Calculated properties

TASK predicts that La$_{2}$Pt$_{4}$InCd$_{3}$ in P-4m2 (remark: doubtful) has a density of electronic states g(E) within roughly 0.2 eV on either side of the Fermi level of 0.455 states/eV per atom. M06-2X gives Ga4Al2AsSb5 in C2 (-1% biaxial strain in the (001) plane) a calculated min. direct gap of 3.379 eV.